Formula, Space group, Case, Method, Remark, Surface energy [J/m²]
(032) Cu2ZnSiSe3S surface, "Pc, No. 7", -, DFT-r2SCAN, perhaps lowered by a distortion, 0.35
(21-30) Sc3SiN2 surface, "P63/mmc, No. 194", -, DFT-r2SCAN, -, 1.72
CrB-type NbB, Cmcm, (131) surface, DFT-r2SCAN, -, 3.33
(001) Cs3AcF6 surface, "P21/c, No. 14", -, DFT-r2SCAN, -, 0.23
(30-1) Nb5Mo surface, "C2/m, No. 12", -, DFT-r2SCAN, -, 2.34
(001) KSrTa2O6 surface, "P4/mmm, No. 123", -, DFT-PBEsol, -, 1.05
Zn2GeAs4, Pnma, (001) surface, DFT-r2SCAN, -, 0.39
(12-32) Y2Ni15Cu2 surface, "R-3m, No. 166", -, DFT-r2SCAN, -, 2.12
(0001) rhombohedral double perovskite La2NiMnO6 surface, -, -, DFT-r2SCAN, -, 1.50
RbYS2, R-3m, (10-14) surface, DFT-r2SCAN, -, 0.40
(023) CaInBr3 surface, "Cmcm, No. 63", -, r2SCAN+rVV10, -, 0.27
(31-1) RbLiMoO4 surface, "Cc, No. 9", -, r2SCAN+rVV10, -, 0.44
(010) TlP5 surface, "Pmc21, No. 26", -, DFT-r2SCAN, -, 0.09
(21-30) LaCo4B surface, "P6/mmm, No. 191", -, DFT-r2SCAN, -, 1.81
(010) SrLaPd surface, "Cmcm, No. 63", -, r2SCAN+rVV10, -, 0.41
(20-21) beta-Pd2As surface, -, -, DFT-r2SCAN, -, 0.78
(11-2) Sr2(O2)F2 surface, "C2/m, No. 12", -, r2SCAN+rVV10, -, 0.73
(001) Mn4FeGa surface, "Cm, No. 8", -, DFT-r2SCAN, -, 1.71
(001) KCuO surface, "I4/mmm, No. 139", -, r2SCAN+rVV10, -, 0.43
(01-12) K4BaI6 surface, "R-3c, No. 167", -, r2SCAN+rVV10, -, 0.19
hcp Y, P63/mmc, (20-23) surface, DFT-r2SCAN, -, 1.06
(10-11) Y3MnCo8 surface, "R-3m, No. 166", -, DFT-r2SCAN, -, 1.63
NiWO4, P2/c, (110) surface, DFT-r2SCAN, -, 0.99
(02-21) CaBeO2 surface, "P3121, No. 152", -, DFT-r2SCAN, -, 1.42